DFT results

We ran PBEsol+D3(BJ) on a 2D slab of SnSSe (P6$_{3}$mc, #186) (2 layers) and found that its calculated smallest direct gap is 1.066 eV.

We ran PBE0@PBE on ordered In$_{0.5}$Al$_{0.5}$Se$_{0.5}$Te$_{0.5}$ (P3m1, #156) and found that its calculated smallest direct gap is 1.724 eV.